DFT results

Crystal & Symmetry & Case & Theory & Remark & Result \\
\hline
Sn$_{2}$HfBa$_{3}$O$_{9}$ & #123 & (001) plane strained biaxially by -1% & PET-OMat-S (machine-learned potential) & - & strain energy 2.855 meV atom⁻¹; average in-plane stress (σ$_{xx}$ + σ$_{yy}$)/2 (tensile > 0) -3.148 GPa \\
In$_{6}$LaLi & #123 & uniaxial [110] strain of +3% & PBEsol & doubtful: the k-mesh, or the interpolation on it, may be too coarse & strain energy 2.122 meV atom⁻¹; uniaxial normal stress (compression negative) 1.292 GPa \\
MoSi$_{3}$C$_{4}$ & #8 & -3% [001] uniaxial strain, lateral dimensions fixed & MACE-MPA-0 (machine-learned potential) & - & strain energy 10.46 meV atom⁻¹; uniaxial normal stress (compression negative) -10.30 GPa \\
BaB2ZrO6 & R-3 & -1% biaxial strain in the (0001) plane & PBEsol & - & strain energy 1.635 meV atom⁻¹; average in-plane stress (σ$_{xx}$ + σ$_{yy}$)/2 (tensile > 0) -1.965 GPa \\